Calculated properties

We ran HSE06 hybrid DFT on Ir on Ga's site in InGaZnO4 (P2/m) (with its cations ordered, in its lowest form at each charge) (remark: not checked against measurements) and found that its transition level above valence band (+1/0) is 2.22 eV, its pressure coefficient of the transition level's height above the valence band (+1/0) is -6 meV/GPa and its pressure coefficient of the transition level's depth below the conduction band (+1/0) is 29 meV/GPa.